[DD-RSH-CAM] Aurivillius-phase strontium bismuth tantalate (Cmc2_1), Ga substitutional on Ta (GaTa): shortest Ga–O separation, defect charge +2 = 1.85 Å, displacement of Ga from the lattice site in charge state +2 = 0.30 Å, shortest Ga–O separation, defect charge +1 = 1.83 Å, displacement of Ga from the lattice site in charge state +1 = 0.41 Å, shortest Ga–O separation, defect charge -2 = 1.92 Å, displacement of Ga from the lattice site in charge state -2 = 0.03 Å